Calculated properties

Crystal  Symmetry  Theory  Result  experiment
CaCu5-type SrCu5  P6/mmm  r²SCAN  calculated density 7.17 g cm⁻³; E_compound − E_competing phases 0 meV/atom; cohesive energy (E_coh) 3.59 eV atom⁻¹; electronic DOS g(E_F) 0.47 per eV per atom  -
BaAg2SiTe4  I222  r²SCAN  calculated density 5.67 g cm⁻³; E_compound − E_competing phases 4 meV/atom; cohesive energy (E_coh) 3.32 eV atom⁻¹  -
Ba6SnNb4O18  #166  r²SCAN  calculated density 6.39 g cm⁻³; E_compound − E_competing phases -5 meV/atom; cohesive energy (E_coh) 6.25 eV atom⁻¹  -
CsCl-type NiBe  -  r²SCAN  calculated density 6.48 g cm⁻³; cohesive energy (E_coh) 4.69 eV atom⁻¹; electronic DOS g(E_F) 0.535 per eV per atom  density 6.252 g/cm³ (X-ray density)